At the r²SCAN level, a (10-11)-oriented film of Ta-Al compound Ta6Al7 (roughly 13 Å in thickness, outermost Al sites occupied by Ge) shows a N(E) within ~0.2 eV of E_F of 0.585 states/eV per atom.